DFT results

* ferroelectric NbLiO3, Bi incorporated on the Nb sublattice, substituted fraction x = 1/8: BLYP theoretical largest spacing between adjacent energy levels near the Fermi level 2.103 eV, theoretical E_gap (HOMO-LUMO) 2.103 eV [lab value: undoped NbLiO3 (R3c): band gap 4.0 eV (approximate)]
* InTa4Se4S4 (F-43m, cubic), (001) facet, film thickness 15.6 Å: r2SCAN avg. NN distance r_NN 2.459 Å, z_max − z_min of the slab's atomic positions 13.67 Å, shortest interatomic distance d_min 2.330 Å